a Ge dangling bond (backed by three Ge) near the interface of SiO2 on Ge(001), 0.7 Å into the Ge from interface 1, total charge 0, reaction: Ge• + HCl → Ge-Cl + H by HISS (remark: one path at one site in one model; the released atom ends up bonded, not free; an end point may not be fully relaxed; the reactants have a lower arrangement; not checked against measurements) -> formation energy of the initial state from the neutral dangling bond and gas-phase HCl 0.84 eV